Calculated properties

crystal & system & theory & remark & result \\
\hline
Pca2₁ HfO2 with 6.25% Y on cation sites, compensated by vacancies on 1.56% of O sites & (001) film, +2% biaxial strain, Hf30Y2O63 SQS cell, homogeneous polarization switching via the tetragonal phase & DFT-LDA & not checked against measurements; the tetragonal structure is no minimum here, so the path may pass by others & energy barrier for polarization reversal 60.9 meV per formula unit; reaction energy of polarization switching, E_final − E_initial, without dopant rearrangement 14.5 meV per formula unit; half of the polarisation reversal 2P_s along the c-axis 46.4 μC cm⁻² \\
Sc- and H-doped o-Hf0.5Zr0.5O2 (Pca2₁), Sc on 6.25% of cation sites and H on 3.12% of anion sites & fully relaxed, one Hf15Zr15Sc2O62H2 SQS, lowest unconstrained polarization switching pathway found for 32 f.u. & HSE06 on r2SCAN+rVV10 geometries & not checked against measurements & energy barrier for polarization reversal 58.9 meV per formula unit \\